First-principles data

Ge$_3$Si$_7$ (Cm), gallium on the silicon site (Ga$_{\mathrm{Si}}$) (site 5 of 7), 1 in 21 / PBE (remark: doubtful: it includes the strain energy of another functional's geometry) / energy of substitution 0.27 eV
In$_2$AsSb (R$\bar{3}$m), neutral arsenic vacancy (V$_{\mathrm{As}}$), 28-atom cell, from the pure elements / PBE / E$_{form}$ 0.46 eV
In$_4$Se$_3$S (Pmn2$_1$) / PBE+D3(BJ) / theoretical direct band gap 0.473 eV
CuAlTe2 (I-42d), (110) surface, 10.8 Å film / HSE06 / electron affinity χ 3.98 eV
MgCdZn2Te4 (Cm) / PBEsol / hole effective mass m$_h$* harmonically averaged over directions 0.229 m₀ / isotropic shear modulus μ (Hill approximation) 17.19 GPa / Young's modulus (Voigt–Reuss–Hill average) 45.63 GPa / ν$_H$ 0.328 / polycrystalline longitudinal sound velocity 3.572 km/s
YCBr (C2/m) / PBE+D3(BJ) / DOS near E$_F$ (about ±0.2 eV) 0.275 states/eV per atom
MgSiO3 (R3c), (11-20) surface, 7.3 Å film / PBEsol / theoretical VBM–CBM gap 3.46 eV; vs experimental value: bulk MgSiO3 (enstatite, Pbca): band gap = 8.8 eV (300 K, normal-incidence specular reflectance)
SbTe$_2$I (Pmma) / PBEsol / mean atomic volume 34.8 Å3/atom
(010) Sr$_4$In$_2$PN surface (Amm2), 7.9 Å film / PBE / vacuum work function 2.85 eV
Al (Fm-3m), (111) surface, 16.2 Å film / PBEsol / nearest-neighbor distance averaged over all atoms 2.842 angstrom / separation of the film's two opposite outermost atomic planes 14.03 angstrom / minimum nearest-neighbour distance 2.842 angstrom
rock-salt PbSe (Fm-3m), (001) surface, 15.2 Å film / PBE / electron affinity χ 3.57 eV; vs experimental value: PbSe (Fm-3m): electron affinity = 4.2 eV
InBi (P4/nmm) / PBE / average Fermi velocity 6.512 10⁵ m/s